Simulation summary

Within PBEsol on r2SCAN geometries, Ni migration by the vacancy mechanism in Ag (space group Fm-3m) (on Ag's site, paired with a vacancy of Ag) is found to have a Ni magnetic moment at the saddle point of 0 μB.